Within DD-PBE0 on HSE06 geometries, a Li_Ga center in gallium nitride (charge -1, spin 1/2, about C3v symmetry, nucleus: Ga with 4 N at 1.95 to 1.96 Å, 2.97 Å from the atom with the most spin) (remark: the isotropic part lacks core polarization) is found to have a ⁶⁹Ga isotropic hyperfine coupling of -4.36 MHz and a ⁶⁹Ga anisotropic hyperfine parameter b (A∥ = a + 2b) of 0.32 MHz.